Simulation summary

With DFT (r2SCAN), we obtain for Cu at the Σ5 (001) twist grain boundary in fcc Ir (substituting on the most compressed Ir site, one solute atom per 0.74 nm²) (remark: this method missed its lab check) a solute segregation energy, referenced to a substitutional site in bulk Ir (negative values favour segregation) of -0.26 eV.